DFT results

the gas-phase reaction In(OEt)3 → In(OH)(OEt)2 + C2H4 was studied in transition-state theory on r²SCAN-D4//PBE0-D3(BJ) (remark: not checked against measurements), where its log10 of the high-pressure-limit unimolecular rate constant k∞ in s⁻¹ at 200 °C equals -11.6, its log10 of the high-pressure-limit unimolecular rate constant k∞ in s⁻¹ at 300 °C equals -7.1 and its log10 of the high-pressure-limit unimolecular rate constant k∞ in s⁻¹ at 400 °C equals -3.9.
the gas-phase reaction GeMe3(NHEt) → GeMe3(NH2) + C2H4 was studied in transition-state theory on r²SCAN-D4//PBE0-D3(BJ) (remark: not checked against measurements), where its log10 of the high-pressure-limit unimolecular rate constant k∞ in s⁻¹ at 200 °C equals -15.5, its log10 of the high-pressure-limit unimolecular rate constant k∞ in s⁻¹ at 300 °C equals -10.5 and its log10 of the high-pressure-limit unimolecular rate constant k∞ in s⁻¹ at 400 °C equals -6.9.
Within transition-state theory on CCSD(T)//PBE0-D3(BJ), the gas-phase reaction SiH3(NiPr2) → SiH2 + HNiPr2 (remark: not checked against measurements) is found to have a log10 of the high-pressure-limit unimolecular rate constant k∞ in s⁻¹ at 200 °C of -17.2, a log10 of the high-pressure-limit unimolecular rate constant k∞ in s⁻¹ at 300 °C of -11.9 and a log10 of the high-pressure-limit unimolecular rate constant k∞ in s⁻¹ at 400 °C of -8.2.
the gas-phase reaction GaCl2(NHiPr) → GaHCl2 + HN=CMe2 was studied in transition-state theory on ωB97M-V//PBE0-D3(BJ) (remark: not checked against measurements), where its log10 of the high-pressure-limit unimolecular rate constant k∞ in s⁻¹ at 200 °C equals -3.5, its log10 of the high-pressure-limit unimolecular rate constant k∞ in s⁻¹ at 300 °C equals -0.6 and its log10 of the high-pressure-limit unimolecular rate constant k∞ in s⁻¹ at 400 °C equals 1.5.
Within transition-state theory on ωB97M-V//PBE0-D3(BJ), the gas-phase reaction Ti(iBu)(NMe2)3 → TiH(NMe2)3 + Me2C=CH2 (remark: not checked against measurements) is found to have a log10 of the high-pressure-limit unimolecular rate constant k∞ in s⁻¹ at 200 °C of -2.4, a log10 of the high-pressure-limit unimolecular rate constant k∞ in s⁻¹ at 300 °C of 0.3 and a log10 of the high-pressure-limit unimolecular rate constant k∞ in s⁻¹ at 400 °C of 2.2.
Within transition-state theory on CCSD(T)//ωB97M-V, the gas-phase reaction Ti(NHMe)4 → TiH(NHMe)3 + HN=CH2 (remark: not checked against measurements; the saddle lies below the separated products) is found to have a log10 of the high-pressure-limit unimolecular rate constant k∞ in s⁻¹ at 200 °C of -8.2, a log10 of the high-pressure-limit unimolecular rate constant k∞ in s⁻¹ at 300 °C of -4.6 and a log10 of the high-pressure-limit unimolecular rate constant k∞ in s⁻¹ at 400 °C of -2.0.
Within transition-state theory on ωB97M-V//PBE0-D3(BJ), the gas-phase reaction GeH3(NiPr2) → GeH4 + iPrN=CMe2 (remark: not checked against measurements) is found to have a log10 of the high-pressure-limit unimolecular rate constant k∞ in s⁻¹ at 200 °C of -20.3, a log10 of the high-pressure-limit unimolecular rate constant k∞ in s⁻¹ at 300 °C of -14.4 and a log10 of the high-pressure-limit unimolecular rate constant k∞ in s⁻¹ at 400 °C of -10.3.
the gas-phase reaction In(NMe2) → InH + MeN=CH2 was studied in transition-state theory on ωB97M(2)//PBE0-D3(BJ) (remark: not checked against measurements; the saddle lies below the separated products), where its log10 of the high-pressure-limit unimolecular rate constant k∞ in s⁻¹ at 200 °C equals -1.7, its log10 of the high-pressure-limit unimolecular rate constant k∞ in s⁻¹ at 300 °C equals 1.0 and its log10 of the high-pressure-limit unimolecular rate constant k∞ in s⁻¹ at 400 °C equals 3.0.
Within transition-state theory on ωB97M(2)//PBE0-D3(BJ), the gas-phase reaction ZnMe(OtBu) → ZnMe(OH) + Me2C=CH2 (remark: not checked against measurements) is found to have a log10 of the high-pressure-limit unimolecular rate constant k∞ in s⁻¹ at 200 °C of -14.4, a log10 of the high-pressure-limit unimolecular rate constant k∞ in s⁻¹ at 300 °C of -9.5 and a log10 of the high-pressure-limit unimolecular rate constant k∞ in s⁻¹ at 400 °C of -6.0.
Within transition-state theory on ωB97M-V//PBE0-D3(BJ), the gas-phase reaction Te(NiPr2)2 → TeH(NiPr2) + iPrN=CMe2 (remark: not checked against measurements; unsure, as CCSD(T) disagrees) is found to have a log10 of the high-pressure-limit unimolecular rate constant k∞ in s⁻¹ at 200 °C of -9.7, a log10 of the high-pressure-limit unimolecular rate constant k∞ in s⁻¹ at 300 °C of -5.7 and a log10 of the high-pressure-limit unimolecular rate constant k∞ in s⁻¹ at 400 °C of -2.8.
the gas-phase reaction Sc(iBu)3 → ScH(iBu)2 + Me2C=CH2 was studied in transition-state theory on PBE0-D3(BJ) (remark: not checked against measurements; the saddle lies below the separated products), where its log10 of the high-pressure-limit unimolecular rate constant k∞ in s⁻¹ at 200 °C equals 5.6, its log10 of the high-pressure-limit unimolecular rate constant k∞ in s⁻¹ at 300 °C equals 6.9 and its log10 of the high-pressure-limit unimolecular rate constant k∞ in s⁻¹ at 400 °C equals 7.9.
the gas-phase reaction Zr(OMe)3(OtBu) → Zr(OH)(OMe)3 + Me2C=CH2 was studied in transition-state theory on r²SCAN-D4//PBE0-D3(BJ) (remark: not checked against measurements), where its log10 of the high-pressure-limit unimolecular rate constant k∞ in s⁻¹ at 200 °C equals -12.0, its log10 of the high-pressure-limit unimolecular rate constant k∞ in s⁻¹ at 300 °C equals -7.5 and its log10 of the high-pressure-limit unimolecular rate constant k∞ in s⁻¹ at 400 °C equals -4.4.